(10-10) surface of fluorinated wurtzite-type ZnO, 11.9 F atoms/nm², ligand transfer F* + Al(CH3)2(OCH3) → OCH3* + AlF(CH3)2, which hands OCH3 to a top Zn atom (originally bonded to 4 F and 1 O), simulation cell with a 1.34 nm² cross-section parallel to the surface by r²SCAN+rVV10 (remark: this method missed its lab check on barriers; a higher saddle may lie on the way; a lower path may exist; other bonds change too; the surface is metastable, as it has a lower form) => backward barrier from the adsorbed product state 1.28 eV, maximum energy climb along the path through desorption, from any state to a later one 1.84 eV